First-principles data

CHGNet 0.3.0 (machine-learned potential) predicts that Ni4Au (space group R-3m) (at 8 GPa) (remark: without LO-TO splitting) has a highest zone-center phonon of 291 cm-1.